DFT results

Compound & Space group & Case & Theory & Remark & Result \\
\hline
a-InGaZnO$_4$ & - & O atom (neighbours In at 2.08 Å (which has 5 O), In at 2.11 Å (5 O), In at 2.14 Å (6 O)), defect-free, melt-quenched sample 4 & r2SCAN ΔSCF & not checked against measurements; a learned potential made the glass & core-level O 1s binding-energy shift (relative to its element's mean in the defect-free film) -0.60 eV \\
alpha-quartz SiO$_2$ & - & Mg–S complex (Mg$_{Si}$–S$_{O}$), charge -2, atom: O with 1 Si at 1.56 Å and 1 Mg at 1.89 Å, 1.9 Å from the defect & r2SCAN ΔSCF & such values missed their lab check & core-level O 1s binding-energy shift (relative to the perfect crystal) -4.22 eV; initial-state part of the O 1s shift (relative to the perfect crystal) -3.90 eV; final-state (screening) part of the O 1s shift (relative to the perfect crystal) -0.32 eV \\
monoclinic ZrO2 & P21/c & interstitial F next to interstitial H, charge 0, atom: O with 1 H at 0.97 Å, 3 Zr at 2.21 to 2.37 Å, 1 F at 2.27 Å and 2 O at 2.51 to 2.69 Å, 1.0 Å from the defect & r2SCAN ΔSCF & such values missed their lab check & core-level O 1s binding-energy shift (relative to the same site in the perfect crystal) 1.87 eV; core-level O 1s binding-energy shift (relative to the mean over O's sites in the perfect crystal) 1.65 eV; initial-state part of the O 1s shift (relative to the same site in the perfect crystal) 1.17 eV; final-state (screening) part of the O 1s shift (relative to the same site in the perfect crystal) 0.70 eV \\
a-ZrO$_2$/a-Al$_2$O$_3$ stack & - & O atom (bonded to 1 Al at 1.85 Å and 2 Zr at 2.04 to 2.15 Å; 2.9 Å from the defect's centre; 1.7 Å into the amorphous ZrO2 from the interface) at an O vacancy (charge 0; 3.1 Å into the amorphous ZrO2 from the interface) in a stack & r2SCAN ΔSCF on HSE06 geometries & atoms' shifts narrowly missed their lab check; one small model of the interface; includes a wider rearrangement of the stack & core-level O 1s binding-energy shift (relative to the mean line inside the amorphous ZrO2 without the defect) 0.69 eV \\
clean ($\bar{1}$11) face of HfO$_2$ in the monoclinic phase & - & O atom (in OH; bonded to H, and to Hf of the surface; accepting an H bond from O) of reacted H2O (split into OH (on Hf) and H (on O)), at a coverage of 0.76/nm² & r2SCAN ΔSCF on r2SCAN+rVV10 geometries & not checked against measurements; other products may be lower & core-level O 1s binding-energy shift (relative to O bonded to 2 H in gaseous H2O) -3.79 eV; initial-state part of the O 1s shift (relative to O bonded to 2 H in gaseous H2O) -0.60 eV; final-state (screening) part of the O 1s shift (relative to O bonded to 2 H in gaseous H2O) -3.19 eV \\
SiO2 on Si(001) (model 4) & - & O atom (bonded to 2 Si at 1.63 to 1.64 Å with an angle of 138°; 3.2 Å from the defect's centre; 0.1 Å into the Si from the interface) at a Si dangling bond (backed by three Si, a centre of the Pb family) (charge 0; spin moment 1 μB; 1.3 Å into the Si from the interface) in a stack & HSE06 ΔSCF & atoms' shifts narrowly missed their lab check; one small model of the interface; the mean of any spin-split line & core-level O 1s binding-energy shift (relative to the same atom without the defect) -0.09 eV \\
amorphous HfO2 on amorphous InGaZn4O7 & - & O atom (bonded to 4 Hf at 2.05 to 2.63 Å; 1.7 Å into the amorphous HfO2 from the interface) in a stack & HSE06 ΔSCF & atoms' shifts narrowly missed their lab check; one small model of the interface; includes this model's interface dipole & core-level O 1s binding-energy shift (relative to the mean line inside the amorphous InGaZn4O7) -0.14 eV \\
a-HfO$_2$/a-SiO$_2$ stack & - & O atom (bonded to 3 Hf at 2.08 to 2.13 Å; 2.1 Å from the defect's centre; 5.2 Å into the amorphous HfO2 from the interface) at an O vacancy (charge +2; 5.5 Å into the amorphous HfO2 from the interface) in a stack & HSE06 ΔSCF & atoms' shifts narrowly missed their lab check; one small model of the interface & core-level O 1s binding-energy shift (relative to the mean line inside the amorphous HfO2 without the defect) 0.43 eV \\